At the r2SCAN level, a complex of the O self-interstitial and the O self-interstitial in bixbyite In2O3 [Ia-3] (lowest-energy configuration for each charge state) (remark: not checked against measurements) shows a lowest eigenvalue of the elastic dipole tensor in charge state 0 (positive for lattice expansion) of 12.0 eV, an intermediate eigenvalue of the elastic dipole tensor in charge state 0 (positive for lattice expansion) of 17.9 eV and an elastic dipole tensor, max. principal value (q = 0, > 0 for expansion) of 21.5 eV.
At the HSE06 level, Si on Al's site next to interstitial H in alpha-Al2O3 [R-3c] (in its lowest form at each charge) (remark: the supercell may bias an open shell's anisotropy; not checked against measurements) shows a lowest eigenvalue of the elastic dipole tensor in charge state -1, with the Fermi level at the VBM (positive for lattice expansion) of 8.8 eV, a P_2 (principal elastic dipole components ordered P_1 ≤ P_2 ≤ P_3, positive = expansive), q = -1, E_F = E_VBM of 20.1 eV and a largest principal value of the elastic dipole tensor in charge state -1 with the Fermi level at the VBM (positive for lattice expansion) of 20.1 eV.
According to DD-r2SCAN, a complex of a Ga substitutional and a B substitutional in diamond cubic Si [Fd-3m] (lowest-energy configuration for each charge state) has a lowest eigenvalue of the elastic dipole tensor in charge state -1, with the Fermi level at the VBM (positive for lattice expansion) of -11.7 eV, a P_2 (principal elastic dipole components ordered P_1 ≤ P_2 ≤ P_3, positive = expansive), q = -1, E_F = E_VBM of -6.3 eV and a largest principal value of the elastic dipole tensor in charge state -1 with the Fermi level at the VBM (positive for lattice expansion) of -6.3 eV.
According to DD-r2SCAN, a complex of a missing Al atom and a Ge-for-Al substitution in wurtzite AlN (lowest-energy configuration for each charge state) (remark: not checked against measurements) has a lowest eigenvalue of the elastic dipole tensor in charge state -2, with the Fermi level at the VBM (positive for lattice expansion) of -7.9 eV, a P_2 (principal elastic dipole components ordered P_1 ≤ P_2 ≤ P_3, positive = expansive), q = -2, E_F = E_VBM of 17.0 eV and a largest principal value of the elastic dipole tensor in charge state -2 with the Fermi level at the VBM (positive for lattice expansion) of 17.2 eV.
According to DD-r2SCAN, a Mo interstitial defect in 4H-SiC (lowest-energy configuration for each charge state) (remark: not checked against measurements) has a lowest eigenvalue of the elastic dipole tensor in charge state +1, with the Fermi level at the VBM (positive for lattice expansion) of 11.8 eV, a P_2 (principal elastic dipole components ordered P_1 ≤ P_2 ≤ P_3, positive = expansive), q = +1, E_F = E_VBM of 26.7 eV and a largest principal value of the elastic dipole tensor in charge state +1 with the Fermi level at the VBM (positive for lattice expansion) of 26.7 eV.
According to HSE06, interstitial In in InGaZnO4 [P2/m] (with its cations ordered, in its lowest form at each charge) (remark: not checked against measurements) has a lowest eigenvalue of the elastic dipole tensor in charge state +3, with the Fermi level at the VBM (positive for lattice expansion) of 14.4 eV, a P_2 (principal elastic dipole components ordered P_1 ≤ P_2 ≤ P_3, positive = expansive), q = +3, E_F = E_VBM of 24.2 eV and a largest principal value of the elastic dipole tensor in charge state +3 with the Fermi level at the VBM (positive for lattice expansion) of 47.9 eV.
According to HSE06, O on N's site next to a vacancy of N in BN [F-43m] (in its lowest form at each charge) (remark: not checked against measurements) has a lowest eigenvalue of the elastic dipole tensor in charge state 0 (positive for lattice expansion) of -22.6 eV, an intermediate eigenvalue of the elastic dipole tensor in charge state 0 (positive for lattice expansion) of -7.9 eV and an elastic dipole tensor, max. principal value (q = 0, > 0 for expansion) of 23.3 eV.
According to HSE06, a complex of a missing O atom and a missing O atom in rutile GeO2 (lowest-energy configuration for each charge state) (remark: the supercell may bias an open shell's anisotropy; not checked against measurements) has a lowest eigenvalue of the elastic dipole tensor in charge state +1, with the Fermi level at the VBM (positive for lattice expansion) of -4.5 eV, a P_2 (principal elastic dipole components ordered P_1 ≤ P_2 ≤ P_3, positive = expansive), q = +1, E_F = E_VBM of 11.1 eV and a largest principal value of the elastic dipole tensor in charge state +1 with the Fermi level at the VBM (positive for lattice expansion) of 13.7 eV.
At the PBEsol level, a Pt-for-Cu substitution in C16 Al2Cu (remark: not checked against measurements) shows a lowest eigenvalue of the elastic dipole tensor (positive for lattice expansion) of 3.1 eV, an intermediate eigenvalue of the elastic dipole tensor (positive for lattice expansion) of 3.1 eV and a highest principal component of the elastic dipole tensor, P_max (positive for expansion of the host) of 4.5 eV.
According to DD-r2SCAN, an Ag interstitial defect in β-Si3N4 (lowest-energy configuration for each charge state) (remark: not checked against measurements) has a lowest eigenvalue of the elastic dipole tensor in charge state +1, with the Fermi level at the VBM (positive for lattice expansion) of 1.2 eV, a P_2 (principal elastic dipole components ordered P_1 ≤ P_2 ≤ P_3, positive = expansive), q = +1, E_F = E_VBM of 9.3 eV and a largest principal value of the elastic dipole tensor in charge state +1 with the Fermi level at the VBM (positive for lattice expansion) of 9.3 eV.
At the DD-r2SCAN level, a complex of a H interstitial defect and a Cl-for-O substitution in cuprite (Cu2O) (lowest-energy configuration for each charge state) (remark: not checked against measurements) shows a lowest eigenvalue of the elastic dipole tensor in charge state 0 (positive for lattice expansion) of 3.3 eV, an intermediate eigenvalue of the elastic dipole tensor in charge state 0 (positive for lattice expansion) of 6.1 eV and an elastic dipole tensor, max. principal value (q = 0, > 0 for expansion) of 9.0 eV.
At the DD-r2SCAN level, a complex of a B substitutional and an Al substitutional in cubic diamond (C) (lowest-energy configuration for each charge state) shows a lowest eigenvalue of the elastic dipole tensor in charge state +1, with the Fermi level at the VBM (positive for lattice expansion) of 21.9 eV, a P_2 (principal elastic dipole components ordered P_1 ≤ P_2 ≤ P_3, positive = expansive), q = +1, E_F = E_VBM of 30.9 eV and a largest principal value of the elastic dipole tensor in charge state +1 with the Fermi level at the VBM (positive for lattice expansion) of 39.4 eV.